DFT results

Compound & Symmetry & System & Functional & Result \\
\hline
orthorhombic Ru2V & Immm & +0.8% biaxial strain in the (100) plane & MS2 & near-Fermi-level density of states (DOS, window half-width ≈ 0.2 eV) 1.277 states/eV per atom; mean magnitude of the group velocity on the Fermi surface 3.364 10⁵ m/s \\
hexagonal Al3AgIr2Zr3 & P-62m & - & HSE06 & near-Fermi-level density of states (DOS, window half-width ≈ 0.2 eV) 0.165 states/eV per atom \\
orthorhombic CuIrLa & Imma & - & HSEsol & near-Fermi-level density of states (DOS, window half-width ≈ 0.2 eV) 0.285 states/eV per atom \\
CrB-type tantalum monoboride & - & -0.75% uniaxial strain along [001] & LDA & near-Fermi-level density of states (DOS, window half-width ≈ 0.2 eV) 0.218 states/eV per atom; mean magnitude of the group velocity on the Fermi surface 6.476 10⁵ m/s \\
hexagonal InHf4MgN2 & P-6m2 & - & r2SCAN & near-Fermi-level density of states (DOS, window half-width ≈ 0.2 eV) 0.403 states/eV per atom \\
hexagonal PtCaP & P-6m2 & - & HSE06 & near-Fermi-level density of states (DOS, window half-width ≈ 0.2 eV) 0.323 states/eV per atom; mean magnitude of the group velocity on the Fermi surface 8.499 10⁵ m/s \\
tetragonal GaPdBa & P4/nmm & - & vdW-DF-C09 & near-Fermi-level density of states (DOS, window half-width ≈ 0.2 eV) 0.665 states/eV per atom \\
orthorhombic In4AsP2Te & Cmmm & - & r2SCAN+SOC & near-Fermi-level density of states (DOS, window half-width ≈ 0.2 eV) 0.315 states/eV per atom \\
hexagonal InAg2Au3 & P-6m2 & +2.25% shear strain between [11-20] and [0001] & r2SCAN+SOC & near-Fermi-level density of states (DOS, window half-width ≈ 0.2 eV) 0.272 states/eV per atom; strain energy per atom 1.079 meV atom⁻¹; σ_shear 0.722 GPa \\
tetragonal ZnIr2Ti & P4/mmm & - & WC & near-Fermi-level density of states (DOS, window half-width ≈ 0.2 eV) 0.140 states/eV per atom \\
Ag5Sn & C2 & -3% biaxial strain in the (100) plane & vdW-DF3-opt2 & near-Fermi-level density of states (DOS, window half-width ≈ 0.2 eV) 0.269 states/eV per atom \\
tetragonal FeNb5 & P4/mmm & +1.6% biaxial strain in the (001) plane & TASK & near-Fermi-level density of states (DOS, window half-width ≈ 0.2 eV) 0.999 states/eV per atom; spin polarisation in the vicinity of the Fermi level 7.72 %; largest atomic spin magnetic moment 2.684 μB \\